Nb6Sn5 (Immm): calculated and measured properties

Density. Calculations give 8.64 g/cm³ with DFT (r2SCAN). Experiment gives 8.6 g/cm³.

Band gap. Calculations give 0.00 eV with DFT (r2SCAN). Experiment gives 0 eV (a metal, no gap).